Crystal & Space group & Method & Remark & Mass density [g/cc] & measured \\
\hline
β-mercury sulfide & No. 216 & DFT (r2SCAN) & doubtful & 7.415 & density = 7730 kg/m³ (β, 298 K) \\